DFT results

| Formula | System | Theory | Remark | Reaction energy of the ligand's uptake [eV] |
|---|---|---|---|---|
| bare (0001) surface of hexagonal La2O3 | reaction La(hfac)2* + Hhfac(g) → La(hfac)3* + H* (on O) at a top La atom (originally bonded to 6 O), surface unit cell of 1.20 nm² | ωB97M-V//r2SCAN+rVV10 | not checked against measurements; a state may be metastable; crowded by its periodic images | -2.38 |
| Ir(111) carrying one adatom | reaction Ir(hfac)2* + Hhfac(g) → Ir(hfac)3* + 0.5 H2(g) at the added Ir atom (originally bonded to 3 Ir), surface unit cell of 1.59 nm² | RPBE//r2SCAN+rVV10 | not checked against measurements | 1.21 |